Simulation summary

r²SCAN molecular dynamics run on H-covered Si(110) (one H on each first-layer Si) after incorporating 2.4 HCl units per nm² of surface, recoil ejection of SiHCl2 from the surface, kick along the outward normal to the group SiHCl2 as a whole, which has 1 Si-Si bond to the surface and whose Si lies 1.19 Å below the highest atom, 1.25 nm² cell at 0 K, one trajectory after a recoil of 6.352 eV, the departing fragment being the kicked atoms with any ligands that hung on them, less any that have broken away finished: normal kinetic energy of the departing fragment at 145.99 fs = 1.15 eV, normal kinetic energy of the departing fragment at 187.79 fs = 0.34 eV
r²SCAN molecular dynamics run on clean W(110) + 7.1 Cl/nm², recoil ejection of W from the surface, kick along the outward normal to the W atom, which has 10 W-W and 2 W-Cl bonds to the surface and lies 1.93 Å below the highest atom, 0.85 nm² cell at 0 K, one trajectory after a recoil of 13.18 eV, the departing fragment being the kicked atoms with any ligands that hung on them, less any that have broken away finished: normal kinetic energy of the departing fragment at 157.51 fs = 1.48 eV, normal kinetic energy of the departing fragment at 202.17 fs = 1.03 eV, normal kinetic energy of the departing fragment at 260.22 fs = 0.43 eV, normal kinetic energy of the departing fragment at 367.31 fs = 0.12 eV